First-principles data

Task: estimate the r2SCAN+rVV10 result for anatase TiO2 ((112) film at +3% biaxial strain, space group C2/c) (remark: not checked against measurements).
Answer: E(strained) − E(stress-free) 45.5 meV per formula unit and ½(σ_11 + σ_22) in the film plane (positive when tensile) 7.0 GPa